We ran DFT (LDA) on InGaTe3 [P21/m] and found that its formation energy is -0.21 eV per atom. When rock-salt strontium monoxide is calculated with DFT (PBEsol), the formation energy is -2.83 eV per atom. When SrO (Fm-3m) is measured, the formation enthalpy is -592 kJ/mol (NaCl type, 298 K). When MoLa₆O₁₂ [R3̄] ((101̄0) biaxial strain, ε = +0.75%) is calculated with DFT (PBEsol), the calculated smallest direct gap is 2.484 eV. We ran r2SCAN-L on ordered Sr₀.₅Ca₀.₅S [R3̄m] and found that its mean electron effective mass is 0.44 electron masses.